With HSEsol, we obtain for Mg2TeS in I-42d a calculated direct band gap of 3.32 eV, a calculated band-gap energy (incl. SOC) of 3.19 eV, a mass per unit volume of 3.18 g cm⁻³ and an energy relative to competing phases of 58 meV/atom.

Calculations on Ca2HfO4 in Pbam with r2SCAN yield an elongation of the equilibrium crystal shape of 1.26, a degree of flatness of the equilibrium particle shape of 1.002, a percentage area of the main crystallographic form in the equilibrium habit of 32 %, an area-averaged γ of the equilibrium crystal shape (ECS) of 1.22 J/m^2, an E_f of a 5 nm nanoparticle of -3.396 eV atom⁻¹ and an equilibrium crystal shape (ECS) sphericity Ψ of 0.92.

With HSE06, we obtain for monoclinic PdIn7As8S32 in C2, No. 5 a calculated electronic band gap of 1.30 eV.

With r2SCAN, we obtain for MnTa2O6 in P42/mnm a mass per unit volume of 8.05 g cm⁻³, an energy relative to competing phases of 8 meV/atom and a cohesion energy of 6.91 eV atom⁻¹. In experiments on MnTa2O6 (manganotantalite, Pbcn), the density is 8.003 g/cm³ (given as specific gravity).

Calculations on tetragonal FeCo2 in P4/mmm, No. 123 with r2SCAN yield a formation energy of -0.14 eV atom⁻¹.

Calculations on orthorhombic SrZn2O3 in Cmc2_1, No. 36 with HSEsol yield an atomic volume of 13.8 Å³ per atom.

Calculations on Ge3TeS2 in P3m1 with r2SCAN yield an energy separation between the CBM and the opposite-spin conduction band edge of 0.00 eV, a splitting between the lowest and next conduction bands at the conduction band minimum of 0.50 eV, a minimum VB1–VB2 splitting over states near the VBM of 0.70 eV, a smallest principal effective mass of holes of 0.26 m0, a hole effective mass in the heaviest direction of 0.46 m0 and a magnitude of the exchange splitting of the valence band edge of 0.00 eV.

Calculations on a hexagonal Zr2V3Ni(10-10) slab in P6_3/mmc, No. 194 with r2SCAN yield an electron work function of 3.61 eV.

Calculations on the (10-11) surface of Ta6Ga5 in P63/mmc with r2SCAN yield an Ead of H using r²SCAN of -1.11 eV.

Calculations on a rhombohedral Bi2SbSe(10-14) slab in R-3m, No. 166 with r2SCAN yield an adsorption energy of intact H2 (r²SCAN) of -0.09 eV.

With r2SCAN, we obtain for the point defect V_Cu (q = 0) in orthorhombic CuAuS in Cmcm, No. 63 (in the copper-rich limit) a formation enthalpy of 0.36 eV.

With r2SCAN, we obtain for triclinic CeHf7O16 in P1, No. 1 a G of 105 GPa and a modulus of elasticity in tension of 270 GPa.

Calculations on hexagonal NaPd6Sn4 in P-6m2, No. 187 with r2SCAN yield an atomic volume of 19.1 Å³ per atom.

With r²SCAN+rVV10, we obtain for orthorhombic ScBC in Cmcm, No. 63 a bulk modulus B0 of 158 GPa.

With r2SCAN, we obtain for tetragonal Mn3Fe in P4/mmm, No. 123 a formation energy of 0.05 eV atom⁻¹.

Calculations on triclinic La16Ni7FeIr8O48 in P-1, No. 2 with r²SCAN+U yield a formation energy of -2.50 eV atom⁻¹.

With r2SCAN, we obtain for rhombohedral MnRh4Ge2 in R-3m, No. 166 a G of 81 GPa and a modulus of elasticity in tension of 214 GPa.

Calculations on cubic NiHfF6 in Fm-3m, No. 225 with HSE06 yield a calculated direct band gap of 6.66 eV, a mass per unit volume of 4.54 g cm⁻³ and an energy relative to competing phases of -28 meV/atom.

With r2SCAN, we obtain for Mn4FeGa in Cm an atomic volume of 13.7 Å³ per atom.

With the study of doping limits (r²SCAN, against HSE06's band edges), we obtain for zinc-blende ZnPo an EC − EF at the n-type doping limit of -0.71 eV and a p-type doping limit relative to the valence band maximum of -0.42 eV.

With r2SCAN, we obtain for the point defect Na_i in triclinic Ca2V2O7 in P-1, No. 2 a Na binding energy (one added atom) of 0.39 eV, an intercalation voltage for one added Na atom of 0.39 V, a relaxation volume of one Na interstitial of 16.0 Å3 and a change in the cell's net magnetic moment due to a single sodium interstitial of 1 Bohr magnetons.

Calculations on trigonal La4Te2Br3 in P-3m1, No. 164 with r²SCAN+rVV10 yield a magnetization M of 0.00 μ_B/atom.

With r2SCAN, we obtain for Zr2TiC3 in P-3m1 a G of 172 GPa and a modulus of elasticity in tension of 415 GPa.

With r²SCAN+rVV10, we obtain for a monoclinic Na2Hf3Te6(130) slab in C2/m, No. 12 a surface energy of 0.49 J/m^2.